SiMe3(NEt2) adsorbed on α-cristobalite SiO2(101) with 4.9 single silanols per nm², associative (non-dissociative) adsorption at 0.61 nm⁻²; r²SCAN+rVV10; net Bader charge of the adsorbate 0.11 e; adsorption-induced vacuum level shift -0.47 eV
adsorbed SO₂ on amorphous HfO₂ at an OH coverage of 6.7 groups per nm², associative (non-dissociative) adsorption at 0.84 nm⁻²; r²SCAN+rVV10 (remark: distant slab atoms move, so it may depend on the cell's size; one small patch, and a learned potential made the glass); net Bader charge of the adsorbate -0.20 e; adsorption-induced vacuum level shift 0.85 eV